Calculated properties

gaseous CI, name: iodomethylidyne radical | binary-encounter-Bethe (BEB) theory on Hartree-Fock orbitals with an ωB97M-V threshold (remark: this method missed its lab check) | maximum total electron ionization cross section σ$_{max}$: 6.96 Å²
α-gallium mononitride, Li dopant on a Ga site neighboring a Mn dopant on a Ga site (LiGa–MnGa), defect charge 0, total spin 1, approximate point group Cs | hybrid DFT (HSE06) | total spin population on the Ga atoms: 0.09 electrons | total spin population on the Li atoms: 0.00 electrons | total spin population on the Mn atoms: 2.19 electrons | total spin population on the N atoms: -0.29 electrons
substitutional Ti on the Ta site in amorphous Ni$_{50}$Ta$_{50}$, averaged over sites | DFT (r2SCAN) (remark: this method missed its lab check; a learned potential made the glass; only 2 sites gave a value; sites were chosen for an easy hop of the host's atom) | vacancy-assisted diffusion activation energy measured from the Ta self-diffusion value (difference of migration barriers, less the binding to the vacancy): -0.16 eV
clean W(110), C atom (in C2H4; bonded to 2 H and C, and to 3 W of the surface) of the adsorbed product of the step Et* → CH2=CH2* + H* (earlier: Et is adsorbed alone), adsorption density 0.88 nm⁻² | r2SCAN on r2SCAN+rVV10 geometries (remark: the product may have lower forms) | Bader charge on C in the ground state: -0.53 e | atoms-in-molecules (AIM) charge on C with the core vacancy present and its charge counted: -1.23 e | increase in the adsorbate's Bader electron population with the core hole (an overestimate of the charge transfer): 0.71
amorphous InGaZnO$_4$ with a surface OH concentration of 6.9 × 10¹⁴ cm⁻², etch step *Zn + *OH + HF(g) + NH3(g) → *Zn-F + H2O(g) + NH3(g) (HF turning OH into H2O, with NH3 as the proton's relay, with its F going to Zn), 1.16 nm² surface cell | ωB97M-V//r2SCAN+rVV10 (remark: not checked against measurements; a higher saddle may lie on the way; one patch of a glass that a learned potential made; the saddle covers only a later part of the step; the surface is metastable, as it has a lower form) | E$_a$ from the initial state of the path: 0.08 eV | energy of the transition state relative to the isolated reactants: -1.55 eV
a single W adatom on Pt(111) under 1.5% of biaxial compression | DFT (PBEsol) (remark: the same calculation in r2SCAN+rVV10 missed its lab check on metal adatoms) | adsorption energy relative to the free atom (negative = bound): -6.720 eV
zincblende zinc monosulfide (F-43m), Mo interstitial (Mo$_{\mathrm{i}}$) | r2SCAN with HSE06 band edges (remark: a lower state may be missing) | most positive stable charge state: 3 e | lowest stable charge state q: 0.00 e
HfZrO4 (Pc), Mg on Hf's site next to N on O's site, polar orthorhombic phase, Hf and Zr in alternate (001) planes, charge +2, spin 1/2, on the O site with 2 Hf and 1 Zr at a mean 2.11 Å, about C1 symmetry, nucleus: O with 2 Hf at 2.10 to 2.36 Å and 2 Zr at 2.22 Å, 3.64 Å from the atom with the most spin | PBEsol on HSE06 geometries | isotropic hyperfine interaction with the oxygen-17 nucleus: -2.79 MHz | ¹⁷O anisotropic HFCC A$_{aniso}$ (A∥ = A$_{iso}$ + 2A_aniso): -1.61 MHz | oxygen-17 quadrupole coupling constant (QCC): 0.88 MHz | net spin within the atom's Voronoi cell: 0.010 electrons
thermal ALD of Ir on Ir(211) from Ir(MeCp)(chd), then O2, doses: 10 Pa for 2 s then 100 Pa for 10 s, with 5 s purges, chd: 1,3-cyclohexadiene | a mean-field microkinetic model on rev-vdW-DF2 (worse than guessing on published processes) (remark: this model missed its lab check; every site acts as a step edge in the model; the precursor already loosens a ligand as it lands; the model has no sink for the precursor's carbon, so any that stays limits growth; crowding rests on a rough rule; no growth of Ir, with solid C favoured; that may be false, as this functional puts deposition too far uphill; a gap in growth may be false, as a full layer can jam in the model) | net areal density of Ir atoms added per cycle at 300 °C: -0.023 atoms/nm²
α-cristobalite SiO2(101) with 4.9 single silanols per nm², band of the Si-O stretch of OH bonded to Hf and Si (mixed with the torsion of OH bonded to Si; 2 modes per cell) at the reacting site after the step O-HfCl3* + H2O → O-HfCl2(OH)* + HCl (earlier: HfCl4 binds at O-H and loses Cl as HCl), 1.6 nm² cell | rev-vdW-DF2 (remark: the product may have lower forms) | average length of the bonds undergoing the stretching vibration: 1.689 Å
a Ge dangling bond (backed by two Ge and one O) with added O near the interface of GeO2 on Ge(001), 0.8 Å into the Ge from interface 1 | DFT (r2SCAN) (remark: one site in one model; the site was built around H, so may be tight; a lower structure may be missing; the passivant also bonds to other atoms; its depth differs with its charge; not checked against measurements) | energy required to remove the O atom to a free neutral atom at fixed defect charge -1: 5.23 eV | energy required to remove O as a free atom with E$_F$ at the top of the Ge valence band: 5.18 eV | oxygen binding energy referenced to the free atom for a Fermi level in the middle of the germanium band gap (positive when bound): 5.23 eV | dissociation energy to release a free O atom with the Fermi level at the CBM of Ge (positive if bound): 5.23 eV
hydroxylated (-111) facet of m-HfO$_2$ bearing 2.3 terminal and 2.3 bridging OH groups plus 2.3 adsorbed H$_2$O per nm², N atom (in C8H26N4Zr; bonded to H, 2 C and Zr; donating an H bond to O; one of 2 alike) of reacted Zr(NMe2)4 (turned into C8H26N4Zr (with H2 from the slab, on O)), adsorption density 0.76 nm⁻² | r2SCAN on r2SCAN+rVV10 geometries (remark: other products may be lower) | Bader charge on N in the ground state: -1.26 e | atoms-in-molecules (AIM) charge on N with the core vacancy present and its charge counted: -1.22 e | increase in the adsorbate's Bader electron population with the core hole (an overestimate of the charge transfer): 0.13
formation of RhH(CH$_2$CHCH$_2$)(SiH$_3$)(CO)$_2$ from Rh(CH$_2$CHCH$_2$)(CO)$_2$ and SiH$_4$ by gas-phase oxidative addition | PBE0-D3(BJ)//ωB97X-D3(BJ) (remark: the same calculation in ωB97M-V missed its lab check on activation energies; a lower saddle may exist; part of the path wasn't followed, so the barrier may be higher) | ΔH‡(298 K) from separated reactants on the singlet surface: 1.4 kJ mol⁻¹
α-aluminum(III) oxide (R-3c), C dopant on an Al site neighboring a Cl dopant on an O site (CAl–ClO), charge +1, C1 symmetry, local vibrational mode: the 3rd highest of 3 | PBEsol at r2SCAN's lattice (remark: its lab check passed, but had no case like this; may lie within the host's longitudinal optical band) | harmonic vibrational frequency: 888 cm-1
hydrolysis of the Ga–As bond in the GaAs cluster model Ga(OH)$_2$(H$_2$O)-AsH$_2$ by H2O in aqueous solution, hydrolysis in pure water, 4 additional explicit water molecules | ωB97M-V/SMD//B3LYP-D4 (remark: this method missed its lab check; includes the metal's uptake of water; the metal may hold too few waters) | electronic energy of the intermediate relative to the separated reactants (with the bond whole and no new group other than water on the metal): -41.1 kJ/mol
the reaction Ta(CH3)3Cl2* → Ta(CH3)2Cl2* + CH3* on Si-terminated TaSi2(10-12) precovered with 11.8 Si per nm², 1.53 nm² cell | RPBE//rev-vdW-DF2 (remark: the surface itself rearranges; no saddle, as the path falls straight to the products; further bonds break past the saddle) | energy of the highest point on the proposed path relative to the gas-phase reactant: 0.71 eV
reaction HfCp(NH)Cl* → HfCpNCl* + H* on Hf/N-terminated HfN(100) | r2SCAN+rVV10//rev-vdW-DF2 (remark: this method puts whole depositions too far uphill) | reaction energy with each species adsorbed separately: 0.22 eV
CaTiO$_3$-based perovskite alloy with 2 Nd on the Ca sublattice and 2 Al on the Ti sublattice per 8 formula units, single special quasirandom structure, fully relaxed (zero stress), SG Pm | r2SCAN+rVV10 (remark: not checked against measurements) | average length of the bonds to neodymium: 2.502 Å | shortest Nd bond length: 2.352 Å | Nd effective coordination number: 8.5 | max. Nd displacement from ideal site: 0.20 Å | average length of the bonds to calcium: 2.494 Å | shortest Ca bond length: 2.330 Å
reaction EtCpH* → (EtCp)* + H* on Si-terminated NiSi2(111) precovered with 13.0 Si per nm², 1.15 nm² cell, EtCpH: 1-ethylcyclopentadiene | RPBE//rev-vdW-DF2 (remark: the barrier may be too high, as the path starts above the reactants' lowest state; the surface itself rearranges) | E$_a$,app (from the gas-phase reactant): 1.01 eV | transition-state energy relative to that on the clean surface, both referenced to the gas phase: 0.29 eV
scandium trialuminide (Al$_3$Sc) (Pm-3m), palladium on a scandium site at an antiphase domain boundary lying on (111), displacement vector 1/2[1-10], relative to its bulk site | r2SCAN (VASP) (remark: not checked against measurements; the reference site may not be converged; a lower structure may be missing) | site energy at 1.2 Å from the fault center with 11 Al and 1 Sc neighbors: -0.720 eV | site energy at 3.5 Å from the fault center with 12 Al neighbors: -0.107 eV | site energy at 5.9 Å from the fault center with 12 Al neighbors: 0.080 eV | site energy at 8.3 Å from the fault center with 12 Al neighbors: -0.080 eV
otherwise uncovered (110) surface of GaP, reaction C2H5* → H* + C2H4(g) (β-hydride elimination; the group's β H atom goes to a surface P atom that is bonded to its site) at two bonded surface atoms (Ga-C2H5 and bare P), 1.25 nm² surface cell | r2SCAN+rVV10 | Bader net atomic charge on the reacting P atom, transition state: -0.57 e | Bader net atomic charge on the reacting Ga atom, transition state: 0.99 e | Bader net atomic charge on the reacting H atom, transition state: -0.09 e
gaseous MnMe(CO)4, name: tetracarbonyl(methyl)manganese | G0W0@ωB97X-D3(BJ)//ωB97X-D3(BJ) (remark: not checked against measurements) | ionization energy of occupied level 13, counted from the highest, degenerate levels grouped: 16.8 eV | ionization energy of occupied level 14, counted from the highest, degenerate levels grouped: 18.9 eV | ionization energy of occupied level 15, counted from the highest, degenerate levels grouped: 19.3 eV | ionization energy of occupied level 16, counted from the highest, degenerate levels grouped: 19.6 eV | ionization energy of occupied level 17, counted from the highest, degenerate levels grouped: 21.5 eV | ionization energy of occupied level 18, counted from the highest, degenerate levels grouped: 34.9 eV
Be-Sn co-doped h-BN-like AlN (16.7% Be, 16.7% Sn of cation sites), constrained to be planar, zero external stress, random alloy modelled by one Al$_{32}$Be$_8$Sn$_8$N$_{48}$ SQS | r2SCAN+rVV10 | effective coordination number of aluminum: 4.0 | average bond distance of Al to its bonded neighbors: 1.919 Å | effective coordination number of beryllium: 3.1 | average bond distance of Be to its bonded neighbors: 1.787 Å | effective coordination number of tin: 4.5 | average bond distance of Sn to its bonded neighbors: 2.065 Å
gas-phase ion-pair formation e⁻ + Hf(NMe2)3(O2CH) → Hf(NMe2)2(O2CH)⁺ + NMe2⁻ + e⁻ | ωB97M-V//ωB97X-D3(BJ) (remark: not checked against measurements) | thermodynamic threshold (T = 0 K): 8.80 eV